Relaxed structures from a DFT study of the reaction Br* + H* → HBr(g) (recombinative desorption) at the two atoms of one dimer (Si-Br and Si-H) on otherwise H-covered 3C-SiC(001)-2×1

They can include metastable forms and reference structures, such as a clean host or a free molecule. Learned potentials proposed many of the starting structures, and made any amorphous part.

A slab (BrC48H31Si64), relaxed in r2SCAN+rVV10 with the first 48 atoms held:
144
Lattice="12.311 0 0 0 12.311 0 0 0 25" pbc="T T F"
H 1.539 1.739 6
H 4.617 1.739 6
H 7.694 1.739 6
H 10.772 1.739 6
H 1.539 4.416 6
H 4.617 4.416 6
H 7.694 4.416 6
H 10.772 4.416 6
H 1.539 7.895 6
H 4.617 7.895 6
H 7.694 7.895 6
H 10.772 7.895 6
H 1.539 10.572 6
H 4.617 10.572 6
H 7.694 10.572 6
H 10.772 10.572 6
Si 1.539 1.21 7.393
Si 4.617 1.21 7.393
Si 7.694 1.21 7.393
Si 10.772 1.21 7.393
Si 1.539 4.946 7.393
Si 4.617 4.946 7.393
Si 7.694 4.946 7.393
Si 10.772 4.946 7.393
Si 1.539 7.365 7.393
Si 4.617 7.365 7.393
Si 7.694 7.365 7.393
Si 10.772 7.365 7.393
Si 1.539 11.101 7.393
Si 4.617 11.101 7.393
Si 7.694 11.101 7.393
Si 10.772 11.101 7.393
C 0 1.539 8.399
C 3.078 1.539 8.399
C 6.156 1.539 8.399
C 9.233 1.539 8.399
C 0 4.617 8.399
C 3.078 4.617 8.399
C 6.156 4.617 8.399
C 9.233 4.617 8.399
C 0 7.694 8.399
C 3.078 7.694 8.399
C 6.156 7.694 8.399
C 9.233 7.694 8.399
C 0 10.772 8.399
C 3.078 10.772 8.399
C 6.156 10.772 8.399
C 9.233 10.772 8.399
Si 3.09 0 9.527
Si 6.144 0 9.526
Si 9.247 0 9.526
Si 12.3 0 9.527
Si 3.09 3.078 9.457
Si 6.143 3.078 9.457
Si 9.244 3.078 9.456
Si 12.3 3.076 9.454
Si 3.09 6.155 9.528
Si 6.142 6.156 9.528
Si 9.245 6.156 9.527
Si 12.299 6.155 9.525
Si 3.09 9.233 9.457
Si 6.143 9.233 9.457
Si 9.244 9.233 9.456
Si 12.3 9.234 9.454
C 1.539 3.077 10.532
C 7.692 3.08 10.537
C 1.539 9.234 10.532
C 7.692 9.231 10.537
C 1.54 0 10.575
C 4.617 0 10.627
C 7.696 0 10.573
C 10.773 0 10.626
C 4.617 3.08 10.59
C 10.773 3.074 10.581
C 1.538 6.155 10.574
C 4.618 6.156 10.633
C 7.692 6.156 10.581
C 10.772 6.155 10.625
C 4.617 9.231 10.59
C 10.773 9.237 10.581
Si 1.54 1.552 11.623
Si 7.695 1.551 11.622
Si 1.537 4.602 11.62
Si 7.696 4.603 11.63
Si 1.538 7.709 11.62
Si 7.696 7.708 11.63
Si 1.54 10.759 11.623
Si 7.695 10.76 11.622
Si 4.617 1.551 11.718
Si 10.773 1.55 11.716
Si 4.612 4.606 11.725
Si 10.776 4.598 11.708
Si 4.612 7.705 11.725
Si 10.776 7.713 11.708
Si 4.617 10.76 11.718
Si 10.773 10.761 11.716
C 0.021 1.545 12.758
C 3.058 1.546 12.76
C 6.178 1.544 12.754
C 9.215 1.544 12.758
C 0.017 4.606 12.751
C 3.052 4.61 12.759
C 6.168 4.613 12.786
C 9.223 4.602 12.751
C 0.017 7.705 12.751
C 3.052 7.701 12.759
C 6.168 7.698 12.786
C 9.224 7.71 12.751
C 0.02 10.766 12.758
C 3.058 10.765 12.76
C 6.179 10.767 12.754
C 9.215 10.766 12.758
Si 0.348 0 13.788
Si 2.73 0 13.79
Si 6.504 0 13.786
Si 8.886 0 13.788
Si 0.347 3.078 13.803
Si 2.728 3.079 13.807
Si 6.507 3.064 13.816
Si 8.89 3.075 13.805
Si 0.336 6.156 13.775
Si 2.705 6.155 13.782
Si 6.569 6.156 13.777
Si 8.917 6.156 13.765
Si 0.347 9.233 13.803
Si 2.728 9.232 13.807
Si 6.506 9.247 13.816
Si 8.889 9.236 13.805
H 3.438 0 15.095
H 5.792 0 15.089
H 9.596 0 15.093
H 11.949 0 15.092
H 5.787 3.024 15.111
H 3.447 3.084 15.107
H 9.609 3.077 15.104
H 11.94 3.08 15.103
H 3.364 6.155 15.104
H 9.585 6.155 15.09
H 11.939 6.156 15.08
H 3.447 9.227 15.107
H 9.606 9.233 15.105
H 11.938 9.23 15.102
H 5.787 9.288 15.11
Br 5.921 6.158 15.931

A slab (C48H30Si64), relaxed in r2SCAN+rVV10 with the first 48 atoms held:
142
Lattice="12.311 0 0 0 12.311 0 0 0 25" pbc="T T F"
H 1.539 1.739 6
H 4.617 1.739 6
H 7.694 1.739 6
H 10.772 1.739 6
H 1.539 4.416 6
H 4.617 4.416 6
H 7.694 4.416 6
H 10.772 4.416 6
H 1.539 7.895 6
H 4.617 7.895 6
H 7.694 7.895 6
H 10.772 7.895 6
H 1.539 10.572 6
H 4.617 10.572 6
H 7.694 10.572 6
H 10.772 10.572 6
Si 1.539 1.21 7.393
Si 4.617 1.21 7.393
Si 7.694 1.21 7.393
Si 10.772 1.21 7.393
Si 1.539 4.946 7.393
Si 4.617 4.946 7.393
Si 7.694 4.946 7.393
Si 10.772 4.946 7.393
Si 1.539 7.365 7.393
Si 4.617 7.365 7.393
Si 7.694 7.365 7.393
Si 10.772 7.365 7.393
Si 1.539 11.101 7.393
Si 4.617 11.101 7.393
Si 7.694 11.101 7.393
Si 10.772 11.101 7.393
C 0 1.539 8.399
C 3.078 1.539 8.399
C 6.156 1.539 8.399
C 9.233 1.539 8.399
C 0 4.617 8.399
C 3.078 4.617 8.399
C 6.156 4.617 8.399
C 9.233 4.617 8.399
C 0 7.694 8.399
C 3.078 7.694 8.399
C 6.156 7.694 8.399
C 9.233 7.694 8.399
C 0 10.772 8.399
C 3.078 10.772 8.399
C 6.156 10.772 8.399
C 9.233 10.772 8.399
Si 3.09 0 9.527
Si 6.144 0 9.526
Si 9.246 0 9.527
Si 12.299 0 9.527
Si 3.087 3.077 9.456
Si 6.142 3.077 9.454
Si 9.246 3.078 9.458
Si 12.298 3.078 9.458
Si 3.088 6.155 9.524
Si 6.147 6.155 9.525
Si 9.254 6.156 9.527
Si 12.299 6.156 9.529
Si 3.087 9.234 9.456
Si 6.142 9.234 9.454
Si 9.246 9.233 9.458
Si 12.298 9.233 9.458
C 1.537 3.079 10.535
C 7.687 3.076 10.532
C 1.537 9.232 10.535
C 7.687 9.235 10.532
C 1.539 0 10.576
C 4.618 0 10.628
C 7.694 0 10.573
C 10.774 0 10.627
C 4.616 3.075 10.582
C 10.773 3.08 10.591
C 1.54 6.156 10.575
C 4.619 6.156 10.624
C 7.7 6.156 10.573
C 10.776 6.155 10.633
C 4.616 9.236 10.582
C 10.773 9.231 10.591
Si 1.538 1.552 11.624
Si 7.696 1.55 11.623
Si 1.537 4.605 11.626
Si 7.741 4.602 11.62
Si 1.537 7.706 11.625
Si 7.741 7.709 11.62
Si 1.538 10.759 11.624
Si 7.696 10.761 11.623
Si 4.617 1.551 11.718
Si 10.772 1.551 11.718
Si 4.606 4.601 11.704
Si 10.773 4.608 11.733
Si 4.606 7.71 11.704
Si 10.773 7.703 11.733
Si 4.617 10.76 11.718
Si 10.772 10.76 11.718
C 0.021 1.546 12.761
C 3.059 1.545 12.758
C 6.177 1.547 12.759
C 9.213 1.541 12.757
C 0.028 4.616 12.774
C 3.061 4.607 12.751
C 6.157 4.6 12.763
C 9.215 4.602 12.764
C 0.028 7.695 12.773
C 3.061 7.704 12.751
C 6.157 7.711 12.763
C 9.215 7.709 12.764
C 0.021 10.765 12.761
C 3.059 10.766 12.758
C 6.177 10.764 12.759
C 9.213 10.77 12.757
Si 6.748 6.156 13.523
Si 0.349 0 13.79
Si 2.73 0 13.789
Si 6.505 0 13.789
Si 8.887 0 13.787
Si 0.351 3.077 13.811
Si 2.732 3.077 13.803
Si 6.523 3.067 13.814
Si 8.904 3.077 13.805
Si 0.363 6.155 13.816
Si 2.766 6.155 13.781
Si 0.351 9.234 13.811
Si 2.732 9.234 13.803
Si 6.523 9.244 13.814
Si 8.904 9.234 13.805
Si 9.07 6.156 14.001
H 3.585 6.155 15.032
H 3.441 0 15.093
H 5.793 0 15.092
H 9.596 0 15.092
H 11.952 0 15.096
H 3.457 3.082 15.099
H 5.79 3.068 15.104
H 9.607 3.072 15.112
H 11.952 3.073 15.114
H 12.001 6.156 15.137
H 3.457 9.229 15.099
H 5.791 9.243 15.104
H 9.606 9.239 15.112
H 11.951 9.238 15.114
